Calculated properties

DFT-r2SCAN predicts that the V_{O}–Lu_{Hf} pair in monoclinic HfO2 (on O bonded to 3 Hf at 2.08 Å on average, magnetization 0 μB per cell at charge -1 and 1 μB per cell at charge -2) (remark: the pair isn't bound at some charges; one charge would lose its carrier to a band; such energies were too low in their lab check) has a vertical optical transition energy for electron ionization at q = -2 of 0.59 eV.

harmonic transition-state theory on optB88-vdW//rev-vdW-DF2 predicts that the loss of one H atom from adsorbed HCOOH to the Ir(211) surface, leaving COOH* and H*, at a CO precoverage of 9.1 per nm² (periodic surface cell of 1.09 square nanometres) (remark: the same calculation in rev-vdW-DF2 missed its lab check on clean surfaces' barriers) has a log10 of the forward rate constant in s⁻¹ at 200 °C of 5.2, a log10 of the forward rate constant in s⁻¹ at 300 °C of 6.5, a log10 of the forward rate constant in s⁻¹ at 400 °C of 7.4 and a log10 k_b (s⁻¹ per site, unit coverages) at 300 °C of 3.2.

HSE06 on r2SCAN geometries predicts that an added Mo atom in a-Y2O3 (charge state q = +4, electron chemical potential at midgap, average over the cells' most stable sites) (remark: not checked against measurements; a learned potential made the glass; the glass settled further in some cells) has a solution energy relative to an isolated Mo atom of -5.38 eV.

HSE06+D3(BJ)//r2SCAN+rVV10 gives a lone H adatom on an octahedrally coordinated (1T) PtSe2 monolayer (remark: not checked against measurements) an atomic adsorption energy with respect to the isolated atom (negative means binding) of -1.290 eV.

r2SCAN+rVV10 gives the reaction Si-O + H2S → Si-SH + H-O of one molecule with one Si-O bond in organosilicate glass (SiCOH) in porous form (methyl:Si = 2:3, cell formula Si27C18O45H54) (at one 1.63 Å bond picked for a low product, with the attacked Si bonded to 3 O and 1 C, and the leaving O to 2 Si at an angle of 151° to the bond, in the product) (remark: the glass is a bond-switching model) a net charge on the attacked Si by Bader partitioning of 3.02 e, a leaving O Bader charge of -1.49 e, a q_Bader(S of the molecule) of -0.70 e and a Bader charge of the transferred hydrogen of 0.65 e.

DFT-HSE06 predicts that gallium vacancy in the vicinity of the interface between a pseudomorphic In0.5Ga0.5As layer and InP(001) (5.2 Å from interface 1 on the In0.5Ga0.5As side, site with 4 As neighbors) (remark: one site in one model; one charge is only metastable; the defect moves or rebonds away from this site; a broken-symmetry spin state; this method missed its lab check) has a 0/-1 trap level above the In0.5Ga0.5As valence band edge of 0.54 eV, a distance below the In0.5Ga0.5As CBM of the Fermi level at which charge states 0 and -1 have equal formation energy of -0.02 eV, a 0/-1 trap level above the InP valence band edge of 1.00 eV and a distance below the InP CBM of the Fermi level at which charge states 0 and -1 have equal formation energy of 0.32 eV.

harmonic transition-state theory on optB88-vdW//rev-vdW-DF2 gives the reaction RuCp2* → Ru(cyclo[CCHCHCHCH])(Cp)* + H* on Ru(0001) precovered with 3.8 CO per nm² (periodic surface cell of 1.59 square nanometres) (remark: the same calculation in rev-vdW-DF2 missed its lab check on clean surfaces' barriers; may be too fast, as any rise to the separated fragments isn't counted) a log10 of the forward rate constant in s⁻¹ at 200 °C of 10.7, a log10 of the forward rate constant in s⁻¹ at 300 °C of 11.1 and a log10 of the forward rate constant in s⁻¹ at 400 °C of 11.4.

B3LYP-D4/C-PCM predicts that the third intermediate (INT3) in the aqueous HF cleavage of the Si-O bond of SiF3-OSiH3, a cluster model of SiO2 (4 further explicit waters, etchant at 1 mol/L, associative path; at this point: adduct) has a Si–O distance to the leaving group of 1.893 Å.

B3LYP-D4/C-PCM predicts that intermediate 1 for oxidative attack of H2O2 on the Ge-Se bond of GeH2(OH)-SeGeH3 (GeSe model cluster) in aqueous solution (3 further explicit waters, etchant at 1 mol/L, multistep oxidation; at this point: with the bond whole after the oxidant has split) has a Ge–Se distance to the leaving group of 2.539 Å.

binary-encounter-Bethe (BEB) theory on G0W0 levels//ωB97X-D3(BJ) gives gaseous TiCl2(OMe)2 (name: dichlorodimethoxotitanium) (remark: not checked against measurements) an electron-impact ionisation rate coefficient for Maxwellian electrons at kT = 2 eV of 3.5e-16 m³/s, an electron-impact ionisation rate coefficient for Maxwellian electrons at kT = 3 eV of 3.3e-15 m³/s, an electron-impact ionisation rate coefficient for Maxwellian electrons at kT = 5 eV of 2.4e-14 m³/s and an electron-impact ionisation rate coefficient for Maxwellian electrons at kT = 10 eV of 1.3e-13 m³/s.

harmonic transition-state theory on optB88-vdW//rev-vdW-DF2 gives Ni(tmeda)Cl2* + Al(CH3)2Cl* → Ni(tmeda)Cl* + Al(CH3)2Cl2* on NiAl(100) (Al-terminated) (tmeda: tetramethylethylenediamine) (remark: the same calculation in rev-vdW-DF2 missed its lab check on barriers; the barrier may be far too high, as the path may not begin at the reactant's lowest pose) a log10 of the forward rate constant in s⁻¹ at 200 °C, per site at unit coverages of -1.1, a log10 of the forward rate constant in s⁻¹ at 300 °C, per site at unit coverages of 1.5, a log10 of the forward rate constant in s⁻¹ at 400 °C, per site at unit coverages of 3.3 and a log10 k_b (s⁻¹ per site, unit coverages) at 300 °C of 2.2.

LC-ωPBE-D3(BJ)/SMD//B3LYP-D4 predicts that the aqueous cleavage of the Si-Ge bond of Si(OH)3-GeH3 (a cluster model of SiGe) by HF with H3O⁺ (3 further explicit waters, etchant at 1 mol/L, its parts already together, associative path) (remark: this method missed its lab check; in ωB97M-V/SMD it lies below a neighboring minimum, so is no barrier from that side) has a free energy at 25 °C of the third activated complex (2 hydrogen transfers) with the separated reactants taken as zero of 80.8 kJ mol⁻¹.

DFT-HSE06 gives the V_{O}–S_{O} pair in beta-Ga2O3 (O sites with 3 Ga ligands, mean bond length 1.91 Å, and 3 Ga ligands, mean bond length 1.87 Å, net spin moment 1 μB when the charge is +1 and 0 μB when it is 0, metastable geometry at charge +1) (remark: one charge is never the lowest (negative U); such energies were too low in their lab check) a vertical emission energy for recombination of a conduction band electron with the defect in charge state +1 of 0.98 eV and a vertical optical transition energy for electron ionization at q = 0 of 3.32 eV.

r2SCAN ΔSCF on r2SCAN+rVV10 geometries predicts that a C atom (bonded to 2 H, C and S) of intact adsorbed EtSH on (0001)-oriented AlN with three-quarters of a monolayer of fluorine atoms, referenced to the topmost aluminum layer (surface coverage 1.00 nm⁻²) (remark: its lab check passed, but had no case like this; the slab has an unscreened polarization field; the slab's own field lowers the top's lines by roughly 0.55 eV against the substrate's; a bond of the surface opens) has an E_B(C 1s) (adsorbate-free surface E_vac = 0, calibrated to one experimental line) of 291.84 eV.

rev-vdW-DF2 predicts that the reaction Ru(acac)3* → Ru(acac)2* + acac* on Al-terminated RuAl(100) precovered with 1.9 CH3CH(CH2)CH3 per nm² (1.61 nm² cell, acac: acetylacetonate) (remark: this method missed its lab check on clean surfaces' barriers; a lower path may have been missed; any barrier to entering the layer is left out; no saddle, and the path may rise further) has a maximum energy along the proposed reaction path, relative to the gas-phase reactant of -2.78 eV.

rev-vdW-DF2 gives the band of the rock of CH3 bonded to Si (mixed with the antisymmetric Si-C stretch of CH3 bonded to Si; the lower in wavenumber of 2 such; 2 modes per cell) at the reacting site after the step Si-H* + SiMe3(NMe2) → Si-SiMe3* + HNMe2 on Si(111) with a full monolayer of H in on-top sites (slab model with a cell area of 1.2 nm²) (remark: not checked against measurements; the product may have lower forms) an IR intensity per cell from the dynamic dipole normal to the surface of 0.0 km/mol.

DFT (LDA) predicts that polar orthorhombic (Pca21) ZrO2 with La on 12.5% of the cation sites and Mo on 6.25% of the cation sites (zero stress, single Zr26La4Mo2O64 SQS, single domain, axis 1 ∥ long axis, axis 3 ∥ P (fluorite reference)) (remark: not checked against measurements) has an effective d33,f of a film clamped by its substrate, along c of -7.03 pm/V.

LAK ΔSCF on r2SCAN geometries predicts that the nearest metal to an H on metal at an O vacancy holding two H (charge 0) in non-crystalline In–Ga–Zn oxide with [In]:[Ga]:[Zn] = 2:1:2 (remark: not checked against measurements; a learned potential made the glass; most sites include a lasting rearrangement of the glass) has a Zn 2p XPS binding-energy shift from the element's average in the defect-free film (mean over 4 Zn-occupied sites) of 0.36 eV, a Zn 2p CLS (min. of 4 Zn sites, site BE minus average Zn BE in the defect-free film) of -0.22 eV, a ΔBE(Zn 2p) relative to the Zn mean in the defect-free film (max of 4 Zn sites) of 0.72 eV and a Zn 2p XPS BE shift variability between sites where the probed atom is Zn (1 SD, n = 4) of 0.43 eV.

ωB97M-V/SMD//B3LYP-D4 predicts that aqueous HF2⁻ etching of the Si–Si bond in SiF3-SiH2PH2, a cluster model of P-doped Si (explicit solvation by 3 further H2O, 1 mol dm⁻³ etchant, associative mechanism as an alternative to the lowest route found) (remark: this method missed its lab check; rough, as a constrained structure stands in for a saddle) has a Δ‡G at 25 °C (greatest increase from the reactants or any preceding local minimum) of 57.0 kJ mol⁻¹.

r2SCAN+rVV10 gives HCOOH on a Si0.5Ge0.5(100) slab with Si-bound OH and Ge-bound H on each dimer, on alternating sides of the row (coverage 0.82 × 10¹⁴ cm⁻², molecular state) (remark: one random arrangement of the alloy) an adsorbate charge state from Bader charge analysis (net charge, electron gain negative) of -0.02 e and a vacuum level shift ΔE_vac due to adsorption of -0.01 eV.

optB88-vdW//rev-vdW-DF2 predicts that the reaction Me-amd* + O* → CH3NC(CH3)NCH2* + OH* on Cu(111) (Me-amd: N,N'-dimethylacetamidinate) (remark: not checked against measurements) has an energy change of the surface reaction, each species adsorbed on its own of 0.12 eV.

HISS predicts that Pt_{Al} in α-Al2O3 in R-3c, rhombohedral (spin-polarized, total moment 2 μB at charge state -1 and 1 μB at charge state -2) (remark: one charge is never the lowest (negative U); this method missed its lab check) has an ε(2-/-) − E_v of 6.85 eV and an E_c − ε(2-/-) of 2.60 eV.

LAK on r2SCAN geometries predicts that an In atom (bonded to 5 O and 1 H; to 5 O without the defect; 1.93 Å from the defect) at interstitial H (charge -1; as H on metal; nearest metals Ga at 1.6 Å, In at 1.9 Å, Zn at 2.7 Å, Zn at 3.0 Å and Ga at 3.2 Å) in non-crystalline In–Ga–Zn oxide with [In]:[Ga]:[Zn] = 2:1:3 (remark: such values missed their lab check, which had only other elements; a learned potential made the glass; usually not the lowest form at this charge) has a ¹¹⁵In quadrupole coupling C_Q (eQV_zz/h) of 259 MHz.

LAK on r2SCAN geometries predicts that an O atom (bonded to 1 Ga and 3 Zn at 1.86 to 2.12 Å) in amorphous Ga-Zn-O with Ga:Zn = 1:2 (quenched structure 3, no defects) (remark: such values missed their lab check; a learned potential made the glass) has a C_Q (e²qQ/h) of ¹⁷O of 2.73 MHz.

DD-PBE0 on HSE06 geometries gives Na_{In} in zinc-blende InP in F-43m, cubic (q = -1, S = 1/2, approximately C_3v symmetry) a spin population summed over all In atoms of 0.01 electrons, a spin population summed over all Na atoms of 0.05 electrons and a spin population summed over all P atoms of 0.94 electrons.

r2SCAN+rVV10 predicts that an isolated In atom on suspended defect-free single-layer 2H-WSe2, strained 4% biaxially in tension (at its landing site) (remark: the spin state depends on the k-mesh) has an In magnetic moment (Hirshfeld) of 0.00 Bohr magnetons and a total magnetisation of 1 Bohr magnetons.

DFT-HSE06 predicts that Au_{Al} in ScAl7N8 in Cm, monoclinic (atomically ordered alloy, substitution at the 2a Wyckoff site, 4 neighbouring N atoms, average site–N distance 1.91 Å) has a shortest Au–N separation, defect charge +4 of 2.01 Å, a Δr(Au) from the lattice site, q = +4 of 0.68 Å, a shortest Au–N separation, defect charge +1 of 2.11 Å, a Δr(Au) from the lattice site, q = +1 of 0.32 Å, a shortest Au–N separation, defect charge 0 of 2.13 Å and a Δr(Au) from the lattice site, q = 0 of 0.30 Å.

RPBE//rev-vdW-DF2 predicts that Si2H6* → 2 SiH3* on Si-terminated Mo3Si(110) with 3.7 PF3/nm² preadsorbed (periodic surface cell of 1.35 square nanometres) (remark: the layer rearranges into a higher form than its reference, and a lower one may exist; the saddle is mainly another motion than the bond's breaking) has an E_a,rev (from separately adsorbed products) of 0.75 eV and an E_TS − E(gas-phase reactant) of 0.57 eV.

optB88-vdW on rev-vdW-DF2 geometries gives an ordered monolayer of the thiol C6HF5S (R-SH → RS* + ½ H2, R = pentafluorophenyl) on Ni(111) (clean surface) (remark: not checked against measurements; a small difference, which magnifies errors; at one density or more, a lower structure may have been missed) an energy change per molecule added on taking the packing density from 2.75 to 3.21 per nm² (negative if energy is released) of -2.5 eV.

HSE06 on r2SCAN+rVV10 geometries predicts that Zn-Si co-doped wurtzite AlN with 16.7% Zn and 16.7% Si on the cation sites ((0001) thin film, in-plane biaxial strain +2%, one Al32Zn8Si8N48 quasirandom supercell, homogeneous ferroelectric switching along the path through the planar h-BN-like configuration) (remark: not checked against measurements) has a ΔE_sw (switching barrier) of 384.0 meV per formula unit.

transition-state theory with Eckart tunneling on PW6B95-D3(BJ)//ωB97X-D3(BJ) gives the gas-phase ligand exchange Cu(P(CH3)3)(acac) + BH3 → CuH(P(CH3)3) + BH2OC(CH3)(CHC(CH3)(O)) (acac: acetylacetonate) (remark: not checked against measurements) a log10(k_∞/cm³ molecule⁻¹ s⁻¹) at 100 °C of -15.9, a log10(k_∞/cm³ molecule⁻¹ s⁻¹) at 200 °C of -15.5, a log10(k_∞/cm³ molecule⁻¹ s⁻¹) at 300 °C of -15.2 and a log10(k_∞/cm³ molecule⁻¹ s⁻¹) at 400 °C of -15.0.

rev-vdW-DF2 predicts that the reaction Rh(acac)(CO)2* → Rh(CH3C(O)CHC(CH2)O)(CO)2* + H* on Rh(211) precovered with 1.7 acac per nm² (1.78 nm² cell, acac: acetylacetonate) (remark: this method missed its lab check on clean surfaces' barriers) has an activation energy from the adsorbed reactant of 1.08 eV.